Computed values

bare Al(111) substrate, ordered monolayer of the carboxylic acid C13H23F3O2 (R-COOH → RCOO* + ½ H2, R = 12,12,12-trifluorododecyl), molecules packed at 4.84 per nm², 1 to a cell | rev-vdW-DF2 | count of tail torsion angles in the gauche state 0 per cell | ⟨N_bonds⟩ (molecule–surface) 2 per molecule | average adsorbate–substrate bond length d(O–Al) 1.93 angstrom
β-Si3N4(0001) surface with 6.0 NH2 groups and 6.0 NH groups per nm², etch step (*N)2(*NH)Si(CH3) + HF(g) + H2O(g) → (*N)2SiF(CH3)···*NH2 + H2O(g) (HF adding across the Si-N back bond (to *NH), with H2O as the proton's relay), simulation cell of 1.50 nm² | r2SCAN+rVV10 (remark: not checked against measurements; a better way to the gas may need less) | energy required to desorb the volatile reaction product 0.75 eV
splitting of surface-bound N2H4 into 2 surface-bound NH2 fragments on ruthenium(0001) with a pre-existing chlorine coverage of 5.9 atoms per nm², in-plane cell area 1.02 nm² | harmonic transition-state theory on r2SCAN+rVV10//rev-vdW-DF2 (remark: the same calculation in rev-vdW-DF2 missed its lab check on clean surfaces' barriers; any barrier to entering the layer is left out) | common logarithm of the reaction probability per surface collision from the gas phase at 300 °C, layer blocking not included 0.0
interstitial Fe in amorphous Si3N4, q = +2, midgap Fermi level, mean over the most stable site in each supercell | r2SCAN+rVV10 on r2SCAN geometries (remark: not checked against measurements; a learned potential made the glass; the guest binds to a flaw of the glass in some cells) | heat of solution relative to bulk Fe 1.93 eV | formation energy with μ_Fe set to the energy of an isolated Fe atom -2.96 eV
an O vacancy with added N near the interface of amorphous HfO2 on amorphous SiO2, 1.2 Å into the amorphous HfO2 from interface 1 | HSE06 (remark: one site in one model; this method missed its lab check) | isotropic hyperfine coupling constant A_iso of the 14N nucleus with the most spin density, charge state +3 17.2 MHz
amorphous In-Zn-O with In:Zn = 1:3, In atom (with a share of the trapped electrons; neighbours O at 2.19, 2.27, 2.28 and 2.29 Å; nearest metal Zn at 2.55 Å; 2.57 Å from the defect) at interstitial H (charge -1; as a hydroxyl; nearest metals In at 2.6 Å, Zn at 2.7 Å, In at 2.7 Å, Zn at 2.9 Å and Zn at 2.9 Å) | LAK ΔSCF on r2SCAN geometries (remark: not checked against measurements; a learned potential made the glass; it may ionize in a larger cell; metals trap two of the electrons, and in HSE06 such forms are almost never as stable as charge +1; includes a lasting rearrangement of the glass; without the cell's charged background, about 0.2 eV higher per unit of positive charge) | core-electron binding energy shift ΔCEBE of In 3d from the In mean in the defect-free film -0.35 eV
4H-SiC, V_Si-P_Si, Si(h) and Si(k) sites, total magnetization 2 μ_B (q = -1) and 1 μ_B (q = -2) | HSE06 (remark: the carrier changes its orbital on the way; such barriers missed their lab check, and real ones can be far lower) | Marcus barrier for electron capture in charge state -1 0.19 eV
outward diffusion of F at the Rh(100) surface, 1.7 F atoms/nm², from its most stable site 2.15 to 4.3 Å deep to that on the surface | BEEF-vdW on rescaled rev-vdW-DF2 geometries (remark: not checked against measurements; the saddle leads to a state with a displaced host atom) | overall activation barrier E_a (not ZPE-corrected) 0.02 eV
freestanding rutile-type GeO2 (P42/mnm) nanosheet with (110) faces and a thickness of 4 cation layers, 2×1 cell of area 36 Å², 1 O added to each side in a peroxo configuration | PBEsol on r2SCAN+rVV10 geometries (remark: not checked against measurements) | γ_surf (mean of both faces, relative to the crystal and free O2 at 0 K) 1.5 J/m^2 | excess energy over bulk rutile (space group P42/mnm) and isolated O2 at 0 K 416.3 meV per cation | reaction energy per O added to the bare film as a peroxide from O2 (negative if favourable) 1.098 eV | magnitude of the vacuum-level step across the film 0.00 eV
amorphous In-Ga-Zn oxide (In:Ga:Zn = 3:2:1), O atom (bonded to 2 In and 1 Ga; to 3 In and 1 Ga without the defect; 3.86 Å from the defect) at an O vacancy with one H 2.3 Å away (charge -1; as H on metal; the missing O was bonded to 2 In and 2 Ga; the metals nearest to the vacant site are In at 1.8 Å, Ga at 2.2 Å, In at 2.4 Å, Ga at 2.4 Å and In at 2.8 Å) | HSE06 on r2SCAN geometries (remark: such values missed their lab check; a learned potential made the glass; metals trap two of the electrons, and in HSE06 such forms are almost never as stable as charge +1) | C_Q (e²qQ/h) of ¹⁷O 4.57 MHz
HfO2/SiO2 (IL)/Si(110), Hf atom (bonded to 5 O at 1.87 to 2.10 Å; 3.6 Å from the defect's centre; 4.0 Å into the amorphous HfO2 from the SiO2/HfO2 interface nearest the channel's lower face) at interstitial H (charge +1; 2.4 Å into the amorphous HfO2 from the SiO2/HfO2 interface nearest the channel's lower face) in a stack | r2SCAN ΔSCF on HSE06 geometries (remark: atoms' shifts narrowly missed their lab check; one small model of the interface; a final state kept from drawing electrons into an empty level; the frozen core made Hf's shifts 21% too large in test molecules) | Hf 4f binding energy shift relative to the average inside the defect-free amorphous HfO2 -0.31 eV
added Mo atom in a-SiCN:H (H content 21 at.%), Fermi level in the centre of the gap | r2SCAN+rVV10 on r2SCAN geometries (remark: not checked against measurements; the glass is a bond-switching model; no lower charge was tried; the guest binds to a flaw of the glass in some cells) | stable charge state q 0.00 e
N diffusion along the coincidence interface of Mo(110) with bcc Ta(110), near-coincidence match 9:8, rotated through 19.5°, Ta layer strained in plane by 1.1% and 1.1% | r2SCAN (remark: this method missed its lab check; an idealized interface; an atom of the conductor has entered the other material) | relative energy of substitutional N, referenced to the most stable N state there 1.46 eV
an O vacancy with added H and OH near the interface of Si4O5N2 on Si(001), 0.3 Å into the amorphous Si4O5N2 from interface 1 | r2SCAN (remark: one site in one model; its depth differs with its charge; this method missed its lab check) | r(Si-H) at charge 0 1.475 angstrom | harmonic ν(Si-H) at charge state 0 2289 cm-1 | anharmonic ν(Si-H), q = 0 2230 cm-1 | harmonic ν(Si-D) at q = 0 1647 cm-1 | anharmonic ν(Si-D), q = 0 1616 cm-1
bare TiN(100), surface N atom (bonded to 5 Ti, and to B of the adsorbate; 0.1 Å above the adsorbate-free surface's top heavy atom) beside intact adsorbed BMe3, coverage 0.86 per nm² | r2SCAN+rVV10 | smallest bond length d(N–Ti) 2.16 angstrom | largest bonded N–Ti distance 2.26 angstrom | N–B(ads) bond length 1.69 angstrom
dissociation of adsorbed AlCl3 into adsorbed AlCl2 and Cl on Al/Rh-terminated RhAl(110) with 11.9 preadsorbed F atoms per nm², in-plane cell area 1.01 nm² | optB88-vdW//rev-vdW-DF2 (remark: the same calculation in rev-vdW-DF2 missed its lab check on clean surfaces' barriers; the surface itself rearranges; counts from the reactant's rearranged layer; may include a further rebuilding of the surface; it binds differently on the clean surface) | transition-state energy relative to that on the clean surface, both referenced to the gas phase 0.21 eV